G0W0 from r2SCAN gives Sr₃PbSeS₃ [P4/mmm, #123] (remark: or more) a G₀W₀ quasiparticle hole mass in the direction of largest mass of 50 m_0.